1. slab model of the orthorhombic Pca21 Hf$_{0.5}$Zr$_{0.5}$O$_{2}$ (111) surface (free-standing, 6 cation layers), polar axis c, Hf and Zr in alternate planes, with 1 × (OH⁻ added on the positive face and H⁺ added on the negative face), doped with 2 La for Hf and 1 O vacancy per 45 Å² cell, dopants in the outermost cation layer at the polarization's positive face: r²SCAN on r²SCAN+rVV10 geometries (remark: not checked against measurements) energy of solution of lanthanum from hexagonal La$_{2}$O$_{3}$, forming monoclinic HfO$_{2}$ -1.029 eV per La